formula	case	method	remark	result
hydroxylated monoclinic HfO2(-111), with 2.3 terminal OH and 2.3 bridging OH per nm²	reaction Ru(tmm)(CO)3 → RuC7H6O3* (in which the surface's O-H bond parts; Ru(tmm)(CO)3 = tricarbonyl(trimethylenemethane)ruthenium), 1.31 nm² cell, gas at 10 Pa	transition-state theory on rev-vdW-DF2//r²SCAN+rVV10	this method missed its lab check on sticking probabilities	activation energy for reaction out of the adsorbed state from the Arrhenius equation at 250 °C 0.63 eV; log10 of the first-order rate constant for reaction of the adsorbed species, in s⁻¹, at 250 °C 5.6; log10(k_−1/s⁻¹) for the reverse step at 250 °C 7.5; base-10 logarithm of the per-site forward rate in s⁻¹ at 250 °C, assuming no reverse reaction -2.7
bare (100) face of TiN	reaction [C4H9S]* + Ru(acac)2(CO)2 → [C4H9S]Ru(acac)2(CO)* + CO (Ru(acac)2(CO)2 = bis(acetylacetonato)dicarbonylruthenium) at a full inhibitor layer of butanethiol (bound by BuSH → C4H9S* + ½ H2; 5.6 per nm²), surface cell area 1.78 nm²	r²SCAN+rVV10	not checked against measurements; from a constrained structure, not a true saddle; the reference layer relaxed to a lower form	ETS relative to the separated reactants 6.05 eV; surface reaction barrier starting from the adsorbed state 6.52 eV
Si0.5Ge0.5(100)-(2×1), with one Cl on each dimer atom	reaction PH2(tBu) → PH(tBu)* + H* (PH2(tBu) = (tert-butyl)phosphine), 1.22 nm² cell	r²SCAN+rVV10	not checked against measurements; one random arrangement of the alloy	ΔEr for forming the adsorbed products from the non-interacting reactants 0.24 eV
bare Ru(0001) slab	reaction [C4H10Si]* + Ru(tmm)(CO)3 → [C4H10Si]Ru(tmm)(CO)2* + CO (Ru(tmm)(CO)3 = tricarbonyl(trimethylenemethane)ruthenium) at a full inhibitor layer of butylsilane (bound by SiH3(nBu) → SiC4H10* + H2; 6.3 per nm²), in-plane cell area 1.57 nm², pressure of the gas 10 Pa	transition-state theory on rev-vdW-DF2//r²SCAN+rVV10	not checked against measurements; from a constrained structure, not a true saddle; the reference layer relaxed to a lower form; with estimated vibrations	log10 of the first-order rate constant for reaction of the adsorbed species, in s⁻¹, at 250 °C -78.1
amorphous Al2O3 with 7.2 OH per nm²	reaction C8H11O2Si* + H* → C6H6 + C2H6O2Si* at a full inhibitor layer of trimethoxy(phenyl)silane (bound by SiPh(OMe)3 + H* → SiC8H11O2* + CH4O; 1.8 per nm²), 1.11 nm² cell	transition-state theory on HSE06-D3(BJ)//r²SCAN+rVV10	r2SCAN+rVV10 missed its lab check on layers' densities and losses; one patch of a glass that a learned potential made; the slab has a lower form; with estimated vibrations	log10 of the forward rate constant in s⁻¹ at 250 °C -3.1
amorphous Si3N4 with 4.3×10¹⁴ cm⁻² NH2 and 4.3×10¹⁴ cm⁻² NH	reaction [C8H18O3P]* + Mo(CO)6 → [C8H18O3P]Mo(CO)5* + CO at a full inhibitor layer of octylphosphonic acid (bound by OctPO3H2 + NH2* → PC8H18O3* + NH3; 4.3 per nm²), less one molecule per cell,, surface cell area 1.16 nm²	r²SCAN+rVV10	one patch of a glass that a learned potential made; the reference layer relaxed to a lower form; the slab has a lower form	d(Mo–O) of the reacting pair at the TS 3.00 angstrom; d(Mo–C) of the reacting pair at the TS 2.89 angstrom
amorphous Ta2O5 with 4.7 OH/nm²	tricarbonyl(trimethylenemethane)ruthenium adsorbed on a full inhibitor layer of butylphosphonic acid (bound by BuPO3H2 + OH* → PC4H10O3* + H2O; 4.7 per nm²), in-plane cell area 1.27 nm², pressure of the gas 10 Pa	transition-state theory on optB88-vdW//r²SCAN+rVV10	not checked against measurements; one patch of a glass that a learned potential made; the slab has a lower form; with estimated vibrations	lg θeq for molecular adsorption at 250 °C, with no reactions considered -7.6
bare W(110) slab	reaction C11H26NSi* + H2O → C11H27NOSi + H* at a full inhibitor layer of (dimethylamino)dimethyl(octyl)silane (bound by SiMe2(nOct)(NMe2) → SiC11H26N* + CH3*; 1.3 per nm²), surface cell area 1.48 nm²	RPBE//r²SCAN+rVV10	r2SCAN+rVV10 missed its lab check on layers' densities and losses; the reference surface relaxed to a lower form	ΔEr for forming the adsorbed products from the non-interacting reactants -0.60 eV; reaction energy from the separated reactants to the separated products -1.88 eV; energy of desorption of the volatile product -1.27 eV
amorphous SiO2 with 4.1 OH/nm²	reaction [C6H5O]* + MoCl5 → Cl* + [C6H5O]MoCl4 at a full inhibitor layer of phenol (bound by phenol + OH* → C6H5O* + H2O; 4.1 per nm²), less one molecule per cell,, surface cell area 1.45 nm²	r²SCAN+rVV10	an unconfirmed saddle; one patch of a glass that a learned potential made; the slab has a lower form	d(Mo–O) of the reacting pair at the TS 2.18 angstrom; d(Cl–Si) of the reacting pair at the TS 2.61 angstrom; d(Mo–Cl) of the reacting pair at the TS 2.47 angstrom; d(O–Si) of the reacting pair at the TS 1.78 angstrom
amorphous InGaZnO4 with 6.9 OH/nm²	reaction O-H* + Ru(tmm)(CO)3 → O-Ru(CO)3(tmm·H)* (Ru(tmm)(CO)3 = tricarbonyl(trimethylenemethane)ruthenium) at a full inhibitor layer of aniline (bound by aniline + OH* → C6H6N* + H2O; 4.3 per nm²), less one molecule per cell,, in-plane cell area 1.16 nm², pressure of the gas 10 Pa	transition-state theory on r²SCAN+rVV10	not checked against measurements; one patch of a glass that a learned potential made; other bonds change too; the product can fall back, so it assumes a further step that takes 1 s; the slab has a lower form; with estimated vibrations	log10 of the net turnover frequency in s⁻¹ at 150 °C, neglecting competing reactions -18.4; log10 of the net turnover frequency in s⁻¹ at 250 °C, neglecting competing reactions -17.3; log10 of the net turnover frequency in s⁻¹ at 350 °C, neglecting competing reactions -16.7
bare Cu(111)	reaction [C4H7O2]* + HfCl4 → Cl* + [C4H7O2]HfCl3* at a full inhibitor layer of butanoic acid (bound by nPrCOOH → C4H7O2* + ½ H2; 6.1 per nm²), 1.48 nm² cell, gas at 10 Pa	transition-state theory on r²SCAN+rVV10	not checked against measurements; from a constrained structure, not a true saddle; the product can fall back, so it assumes a further step that takes 1 s; the top may be a constrained point on the way into the layer; with estimated vibrations	log10 of the net turnover frequency in s⁻¹ at 150 °C, neglecting competing reactions -13.5; log10 of the net turnover frequency in s⁻¹ at 250 °C, neglecting competing reactions -13.1; log10 of the net turnover frequency in s⁻¹ at 350 °C, neglecting competing reactions -13.1
amorphous MoO3 with 4.1 OH per nm² (a model of molybdenum's native oxide), carrying the product of Ru(PhEt)(Et-chd) → Ru(PhEt)* + Et-chd	reaction Ru(PhEt)* + H2 → Ru(H2)* + PhEt, in-plane cell area 1.46 nm², pressure of the gas 10 Pa	transition-state theory on r²SCAN+rVV10	not checked against measurements; a lower path may exist; a structure isn't fully relaxed; from a constrained structure, not a true saddle; includes a rearrangement of the surface; its electronic state is in doubt; one patch of a glass that a learned potential made; the precursor's own reaction is doubtful; with estimated vibrations	activation energy for reaction out of the adsorbed state from the Arrhenius equation at 250 °C 0.89 eV; log10 of the attempt frequency for reaction from the adsorbed state in s⁻¹ at 250 °C 14.5; log10 of the first-order rate constant for reaction of the adsorbed species, in s⁻¹, at 250 °C 6.0
amorphous WO3 with 4.1 OH per nm² (a model of tungsten's native oxide), carrying the product of Ru(PhEt)(Et-chd) → Ru(PhEt)* + Et-chd	reaction Ru(PhEt)* + H2 → Ru(H2)* + PhEt, surface cell area 1.46 nm²	rev-vdW-DF2//r²SCAN+rVV10	not checked against measurements; a lower path may exist; a spin crossing wasn't calculated; its electronic state is in doubt; one patch of a glass that a learned potential made; the precursor's own reaction is doubtful; the products lie above the transition state; the saddle covers only an earlier part of the step	surface reaction barrier starting from the adsorbed state 0.47 eV; ETS relative to the separated reactants 0.36 eV
Ge(100)-(2×1), with one H on each dimer atom versus amorphous Si3N4 with 4.3 NH2 and 4.3 NH per nm²	initial uptake of MoF6 with no inhibitor, precursor at 10 Pa	transition-state theory on rev-vdW-DF2//r²SCAN+rVV10 (no better than guessing on published processes)	this method missed its lab check on sticking probabilities; first steps on ideal surfaces, not a film's selectivity; one patch of a glass that a learned potential made; the limits are for a further step that takes 1 s or no time; the slab has a lower form; this approach missed its lab check on selectivity; uptake on H-terminated Ge may be too low	lower bound of the common logarithm of the H-terminated Ge to Si3N4 uptake-rate ratio at T = 250 °C -10.3; lower bound of the common logarithm of the H-terminated Ge to Si3N4 uptake-rate ratio at T = 400 °C -7.6; lower bound of the common logarithm of the H-terminated Ge to Si3N4 uptake-rate ratio at T = 550 °C -5.9; upper bound of log₁₀ of the uptake rate on hydrogen-terminated germanium relative to Si3N4 at 250 °C -6.1; upper bound of log₁₀ of the uptake rate on hydrogen-terminated germanium relative to Si3N4 at 400 °C -4.4; upper bound of log₁₀ of the uptake rate on hydrogen-terminated germanium relative to Si3N4 at 550 °C -3.2
bare cubic TaN(100), distorted	reaction Hacac → acac* + H* (by O-H scission, with the H going to the surface's N; Hacac = acetylacetone (enol)), 1.54 nm² cell	rev-vdW-DF2//r²SCAN+rVV10	not checked against measurements; a structure isn't fully relaxed; its electronic state is in doubt; the ideal slab's distortion is peculiar to this cell	ΔEr for forming the adsorbed products from the non-interacting reactants -2.97 eV
bare TiC(100)	reaction [C4H9S]* + Hf(NMe2)4 → NMe2* + [C4H9S]Hf(NMe2)3 (Hf(NMe2)4 = tetrakis(dimethylamido)hafnium) at a full inhibitor layer of butanethiol (bound by BuSH → C4H9S* + H*; 2.5 per nm²), less one molecule per cell,, 1.21 nm² cell	optB88-vdW//r²SCAN+rVV10	not checked against measurements; from a constrained structure, not a true saddle	ETS relative to the separated reactants -0.61 eV
bare Co(0001) slab	dicarbonyl(cyclopentadienyl)cobalt adsorbed on a full inhibitor layer of aniline (bound by aniline → C6H6N* + ½ H2; 2.0 per nm²), less one molecule per cell,, surface cell area 1.47 nm²	transition-state theory on rev-vdW-DF2//r²SCAN+rVV10	not checked against measurements; with estimated vibrations	molecular desorption activation energy from the local Arrhenius slope at 250 °C 2.74 eV; log10 of the rate coefficient for molecular desorption in s⁻¹ at 150 °C -14.0; log10 of the rate coefficient for molecular desorption in s⁻¹ at 250 °C -7.8; log10 of the rate coefficient for molecular desorption in s⁻¹ at 350 °C -3.5
bare (110) face of NiAl	reaction MoO2Cl2 → MoOCl2* + O* at a full inhibitor layer of butanethiol (bound by BuSH → C4H9S* + ½ H2; 6.5 per nm²), less one molecule per cell,, surface cell area 0.92 nm²	r²SCAN+rVV10	not checked against measurements; the inhibitors move aside, over an unknown barrier; the reference layer relaxed to a lower form	ΔEr for forming the adsorbed products from the non-interacting reactants -2.74 eV
AlN(0001), with NH2 on three in four of the top Al atoms and NH3 on the rest, carrying the product of N-H* + Ru(acac)2(CO)2 → N-Ru(acac)(CO)2* + Hacac	reaction Ru(acac)(CO)2* + H2 → RuH(CO)2* + Hacac, surface cell area 1.00 nm²	rev-vdW-DF2//r²SCAN+rVV10	not checked against measurements; the polar slab has an unscreened field; the precursor's own reaction is doubtful	ΔEr for forming the adsorbed products from the non-interacting reactants -0.46 eV; reaction energy from the separated reactants to the separated products 0.30 eV; energy of desorption of the volatile product 0.75 eV
amorphous TiO2 with 4.1 OH/nm²	reaction O-[C3H9Si]* + TiCl4 → O-TiCl3* + [C3H9Si]Cl at a full inhibitor layer of (dimethylamino)trimethylsilane (bound by SiMe3(NMe2) + H* → SiC3H9* + C2H7N; 3.4 per nm²), less one molecule per cell,, in-plane cell area 1.46 nm², pressure of the gas 10 Pa	transition-state theory on HSE06-D3(BJ)//r²SCAN+rVV10	not checked against measurements; one patch of a glass that a learned potential made; with estimated vibrations	log10 of the net turnover frequency in s⁻¹ at 150 °C, neglecting competing reactions -2.7; log10 of the net turnover frequency in s⁻¹ at 250 °C, neglecting competing reactions -1.5; log10 of the net turnover frequency in s⁻¹ at 350 °C, neglecting competing reactions -1.4
bare Mo(110) slab	reaction MoCl5 → MoCl4* + Cl* at a full inhibitor layer of (dimethylamino)dimethyl(octyl)silane (bound by SiMe2(nOct)(NMe2) → SiC12H28N* + ½ H2; 2.6 per nm²), in-plane cell area 1.54 nm², pressure of the gas 10 Pa	transition-state theory on r²SCAN+rVV10	not checked against measurements; a product has no bond to the surface, and might desorb; each molecule is taken to wait as the bound ion; from a constrained structure, not a true saddle; the adsorbed precursor is ionized, so this holds only at about one per cell; the product can fall back, so it assumes a further step that takes 1 s; with estimated vibrations	log10 of the net turnover frequency in s⁻¹ at 250 °C, neglecting competing reactions -0.5; log10 of the net turnover frequency in s⁻¹ at 400 °C, neglecting competing reactions 2.1; log10 of the net turnover frequency in s⁻¹ at 550 °C, neglecting competing reactions 2.0
bare Pt(111) slab	reaction [C2H3O2]* + Ru(tmm)(CO)3 → [C2H3O2]Ru(tmm)(CO)2* + CO (Ru(tmm)(CO)3 = tricarbonyl(trimethylenemethane)ruthenium) at a full inhibitor layer of acetic acid (bound by AcOH → C2H3O2* + ½ H2; 7.2 per nm²), less one molecule per cell,, surface cell area 1.67 nm²	optB88-vdW//r²SCAN+rVV10	not checked against measurements; an unconfirmed saddle	ETS relative to the separated reactants 1.37 eV
Cu2O(100) with 5.6×10¹⁴ cm⁻² bridging OH (copper native oxide model)	reaction O-[C6H11]* + HfCl4 → O-HfCl3* + [C6H11]Cl at a full inhibitor layer of 3-hexyne (bound by hexyne + H* → C6H11*; 2.8 per nm²), surface cell area 1.43 nm²	r²SCAN+rVV10	an unconfirmed saddle	q_Bader of the reacting O atom at the transition state -1.17 e; q_Bader of the reacting C atom at the transition state 0.14 e; q_Bader of the reacting Hf atom at the transition state 2.57 e; q_Bader of the reacting Cl atom at the transition state -0.16 e
amorphous Si2N2O with surface coverages of 1.7 nm⁻² for NH2, 3.4 nm⁻² for OH and 3.4 nm⁻² for NH	bis(ethylcyclopentadienyl)ruthenium adsorbed on a full inhibitor layer of (dimethylamino)trimethylsilane (bound by SiMe3(NMe2) + H* → SiC3H9* + C2H7N; 2.5 per nm²), in-plane cell area 1.18 nm², pressure of the gas 10 Pa	transition-state theory on rev-vdW-DF2//r²SCAN+rVV10	not checked against measurements; one patch of a glass that a learned potential made; the slab has a lower form; with estimated vibrations	lg θeq for molecular adsorption at 250 °C, with no reactions considered -9.5